Computed values

PBEsol on HSE06 geometries predicts that the point defect Mg_i in diamond cubic elemental silicon [Fd-3m, no. 227] (charge +1, spin 1/2, about Td symmetry, nucleus: Si with 4 Si at 2.35 to 2.36 Å, 9.74 Å from the atom with the most spin, mean of 12 alike) (remark: probably depends on the cell's size; sensitive to the k-mesh; the isotropic part lacks core polarization) has an A_iso(²⁹Si) of -3.62 MHz and a ²⁹Si anisotropic hyperfine parameter b (with A∥ = a + 2b) of -0.23 MHz. PBEsol on HSE06 geometries gives Si on C's site next to interstitial C in 4H-SiC [P63mc] (4H polytype, charge +1, spin 1/2, on the quasi-cubic site of C, about Cs symmetry, nucleus: Si with 4 C at 1.80 to 1.89 Å, 1.8 Å from the atom with the most spin) (remark: this charge is never the stable one; the isotropic part lacks core polarization) an A_iso(²⁹Si) of 16.1 MHz and a ²⁹Si anisotropic hyperfine parameter b (with A∥ = a + 2b) of 0.41 MHz.